Computed values

Compound, Space group, Case, Functional, Result
Ga3Al5As8, P3m1, ε_biax = +2.4% in the (11-20) plane, DFT (PBE), volume 24.6 Å³ per atom
SrHfSb2Te2, P4mm, -, DFT (PBE), elastic constant C44 20.77 GPa; Poisson's ratio (Hill average) 0.281; longitudinal speed of sound in a polycrystal 3.472 km/s; transverse speed of sound in a polycrystal 1.916 km/s; elastic Debye temperature 207.1 K